DFT results

monoclinic Co2AuZn (C2/m) by DFT-LDA => average bond length from Au to its 12 closest atoms 2.622 angstrom